With r²SCAN, we obtain for an O atom (bonded to 2 Ga and 1 Zn; 2.80 Å from the defect) at interstitial H (charge -1; as a hydroxyl; nearest metals Zn at 2.4 Å, Ga at 2.4 Å, Ga at 2.8 Å, Ga at 3.4 Å and Ga at 3.6 Å) in InGaZnO4 quenched into the amorphous state at 270 K ps⁻¹ (remark: not checked against measurements; a learned potential made the glass; metals trap two of the electrons, and in HSE06 such forms are almost never as stable as charge +1; includes a lasting rearrangement of the glass; without the cell's charged background, about 0.2 eV higher per unit of positive charge; with the core hole its sign may differ) an initial-state contribution to the O 1s binding energy shift from the average over O atoms in the defect-free film of -0.28 eV and an O 1s binding energy shift without final-state effects, relative to the same atom in the absence of the defect of -0.50 eV.